First-principles data

According to r²SCAN, Zn4CrHf (space group F-43m) has a shear modulus μ of 59.9 GPa, a Young modulus of 153 GPa, a Poisson's ratio ν of 0.28, a density of 9.14 g/cm^3, an inverse volume compressibility of 114 GPa and an elastic anisotropy index Aᵁ of 0.14.
At the r²SCAN level, PtSbS (space group Pca2_1) shows an average QTAIM charge of Pt of -0.34 e, an average QTAIM charge of Sb of 0.92 e and an average QTAIM charge of S of -0.58 e.
At the r²SCAN level, BaTiO3 (space group C2/c) shows a VB1–VB2 splitting of 0.10 eV.
According to r²SCAN, CuTi10Sb5 (space group I422) has an incompressibility of 128 GPa.
According to r²SCAN, AgZnAsO4 (space group I-4) has an energy above the ground-state hull of 19 meV atom⁻¹, a cohesive energy of the solid of 3.87 eV per atom and a density of 5.08 g/cm^3.
At the r²SCAN level, Sn5Ba4Ge2 (space group P2/m) shows a real relative permittivity (n² − k²) at 633 nm of -0.83 and an optical dielectric constant (imaginary part, 633 nm) of 16.
According to r²SCAN, VTiAlO6 (space group P4_2nm) has an electric field gradient Vzz at Al of 1.33 ×10²¹ V/m², an Al quadrupolar asymmetry parameter ηQ of 0.21, an abs(CQ) for Al of 4.73 MHz, a highest Al NQR frequency of 1.41 MHz, an electric field gradient Vzz at Ti of 1.33 ×10²¹ V/m² and a Ti quadrupolar asymmetry parameter ηQ of 0.24.
At the r²SCAN level, Zn12Ag5La2 (space group R-3m) shows a plasma frequency ωp of 4.15 eV, an rms band velocity at the Fermi level of 5.63 ×10⁵ m/s, a product of resistivity and mean free path of 17.0 ×10⁻¹⁶ Ω m², a minimum plasma energy ħω_p of 4.02 eV, a largest principal value of ωp of 4.41 eV and a ρ0λ along the best axis of 15.0 ×10⁻¹⁶ Ω m².
At the HSE level, MnNa2GeF6 (space group R3) shows a largest unsigned sphere-projected magnetic moment among manganese sites of 4.27 Bohr magnetons.
At the HSE level, Nb3K2Br9 (space group C2/m) shows a calculated bandgap of 1.4 eV.
At the HSE level, CeNH (space group F-43m) shows a calculated Eg^dir of 2.70 eV, a calculated fundamental gap including spin–orbit effects of 2.48 eV and a calculated Eg^dir (with SOC) of 2.60 eV.
According to r²SCAN, BiGeF5 (space group P1) has a B/G ratio of 1.19, a longitudinal acoustic velocity of 2.27 km s⁻¹, a transverse speed of sound of 1.43 km s⁻¹, a Debye sound velocity vD of 1.57 km s⁻¹, a Debye temp. of 185 K and a theoretical minimum κL of 0.45 W/m-K.
At the r2SCAN+U shifted to the HSE06 gap level, Na4MnO4 (space group P-1) shows a calculated offset of the absorption onset above the band gap of 0.18 eV, an E_onset (direct absorption, α = 10/μm) of 3.74 eV, a direct optical absorption coefficient α at λ = 589 nm of 0.00 per μm and a η_max of an ideal 0.5 μm thick solar cell (direct transitions only) of 9.9 %.
At the r²SCAN level, Al2Zn3Sr (space group Cmcm) shows an imaginary part of the interband dielectric function at 0.5 eV of 44, an imaginary part of the interband dielectric function at 0.75 eV of 46, an imaginary part of the interband dielectric function at 1 eV of 43, an imaginary part of the interband dielectric function at 1.25 eV of 37, an imaginary part of the interband dielectric function at 1.5 eV of 47 and an imaginary part of the interband dielectric function at 2 eV of 36.
At the r²SCAN level, Zr2Ni3Zn (space group P63/mmc) shows a formation energy of -0.4 eV per atom.
According to HSE, IrSc2YO8 (space group Cmmm) has a largest unsigned sphere-projected magnetic moment among iridium sites of 0.87 Bohr magnetons and a largest unsigned sphere-projected magnetic moment among oxygen sites of 0.23 Bohr magnetons.